Simulation summary

| compound | space group | case | method | root-mean-square displacement of Ge along one axis at 298 K by r2SCAN [Å] |
|---|---|---|---|---|
| FeSi-type RuGe | - | element: Ge | r2SCAN, harmonic | 0.0678 |
| Ti₄GeN₃ | P6₃/mmc, no. 194 | element: Ge | r2SCAN, harmonic | 0.081 |
| Sc₃GeSe₂ | Immm, no. 71 | - | r2SCAN, harmonic | 0.0752 |
| Ni₅Ge₃ | C2/c, no. 15 | - | r2SCAN, harmonic | 0.083 |